Calculated properties

Ta3MoC4 in R-3m
functional: HSE06
electronic DOS in a window of about ±0.2 eV centered on the Fermi energy: 0.284 states/eV per atom

V5Ge3 in P63/mcm, -1.5% biaxial strain in the (0001) plane
functional: PBEsol+DMFT
largest long-lived d-shell local moment in the paramagnetic state: 0.548 Bohr magnetons
maximum instantaneous local moment of a d shell: 2.002 Bohr magnetons
m*/m_band: 1.514

Al1 Ga1 Hg1 Se3 Te1 in #1
functional: PET-MAD-S 1.6 (machine-learned potential)
compression modulus: 35 GPa

V6O in P-31m, on the lattice of Ti6O
functional: r²SCAN
calculated E_g: 0.0 eV